DFT results

crystal & space group & system & functional & remark & formation energy [eV] \\
\hline
Ge2Si & P-3m1 & neutral Li interstitial, 24-atom cell, Ge-rich & GGA-PBEsol & - & 0.12 \\
SnGe5Si8 & Cm & neutral Sn-on-Ge antisite (next to 1 Ge, 1 Si and 2 Sn), 28-atom cell, from the pure elements & WC & doubtful: it includes the strain energy of another functional's geometry & 0.51 \\
Ca$_3$Y$_3$AgS$_8$ & R-3m & neutral interstitial silver, vs. pure elements, 30 atoms/cell & SCAN+rVV10 & doubtful: it includes the strain energy of another functional's geometry & 0.10 \\
FeIr$_5$ & Cmmm & neutral iridium vacancy (site 1 of 3), 48-site supercell, μ_Ir at the Ir-rich limit & MACE-MPA-0 (machine-learned potential) & - & 2.13 \\
La$_2$RhPtZn$_4$ & Amm2 & neutral lanthanum vacancy (13-fold site), vs. pure elements, 32 atoms/cell & r2SCAN+SOC & doubtful: it includes the strain energy of another functional's geometry & 3.21 \\
Cd5S2Se3 & Cm & neutral S vacancy (site 2 of 2), 30-atom cell, from the pure elements & MACE-MPA-0 (machine-learned potential) & - & 2.60 \\
BaO$_{6}$PdSb & P312, no. 149 & neutral H interstitial (H$_\text{i}$), 27-atom cell, from the pure elements & BLYP & doubtful: it includes the strain energy of another functional's geometry & -1.53 \\
1T-chromium ditelluride & P-3m1 & neutral hydrogen interstitial, 27-site supercell, μ_Cr at the Cr-rich limit & rev-vdW-DF2 & - & 0.74 \\
Ag$_{11}$CuSn$_3$Sb & Pmm2 & neutral antimony on the tin site (next to 11 Ag and 1 Cu), vs. pure elements, 32 atoms/cell & SevenNet-l3i5 (machine-learned potential) & - & 0.17 \\
ScCu6O8 & Fm-3m & neutral Sc interstitial, 30-atom cell, from the pure elements & LDA & doubtful: it includes the strain energy of another functional's geometry & -3.93 \\
Mg6CrNiO8 & P4/mmm & neutral Ni-on-Mg antisite (site 2 of 3), 32-atom cell, from the pure elements & r²SCAN & - & 3.57 \\
SrAg$_3$Ga & I4mm & neutral interstitial gallium, vs. pure elements, 25 atoms/cell & GGA-PBEsol & - & 0.37 \\
Sn3Ge5Se2Te6 & Cm & neutral Se-on-Sn antisite (site 1 of 3), 48-atom cell, from the pure elements & GGA-PBEsol & - & 1.28 \\
Pt$_5$TlP & P4/mmm & neutral nitrogen interstitial, vs. pure elements, 28 atoms/cell & HSE & doubtful: it includes the strain energy of another functional's geometry & 3.12 \\
In$_3$Ga$_5$P$_6$As$_2$ & R3m & neutral indium vacancy (site 2 of 3), vs. pure elements, 48 atoms/cell & r2SCAN+rVV10 & - & 3.90 \\
Hf$_3$Ti$_2$W$_3$C$_4$ & P3m1 & neutral interstitial carbon, vs. pure elements, 48 atoms/cell & r2SCAN+SOC & doubtful: it includes the strain energy of another functional's geometry & -2.68 \\